{"compound": "Mg3Y2Hf", "space_group": "P4/mmm, #123", "method": "DFT-PBEsol", "intrinsic resistivity at 300 K [μΩ cm]": 92.0}